Calculated properties

corundum (Al2O3), point defect Hf_Al, net spin moment: 0 μB for charge +1, 1 μB for charge 0 by DD-r²SCAN → mass-weighted lattice relaxation ΔQ between the +1 and 0 charge states 1.15 amu^½ Å, ΔR_max between charge states +1 and 0 0.09 angstrom
gaseous Mo(NMe2)2, name: bis(dimethylamido)molybdenum by B2GP-PLYP-D3(BJ)//ωB97X-D3(BJ) → electronic energy of the S = 1 state relative to the S = 2 state 0.35 eV
dissociation of SiH3F* into SiH2F* and H* on Si-terminated hexagonal MoSi2(10-11) by optB88-vdW//rev-vdW-DF2 (remark: the same calculation in rev-vdW-DF2 missed its lab check; the saddle is mainly another motion than the bond's breaking) → energy barrier for the surface reaction from the adsorbed initial state 0.27 eV, energy of the activated complex relative to the reactant in the gas phase -0.04 eV
gaseous NiCl2⁺, doublet, cation of: nickel dichloride by PBE0-D3(BJ)//ωB97X-D3(BJ) (remark: a ground state's spin is unsure) → Eel(quartet) − Eel(doublet) -0.19 eV